Computed values

r2SCAN+rVV10 gives an IrO6Sr3(011) slab (P2_1/c, #14) a surface energy γ of 1.24 J/m2.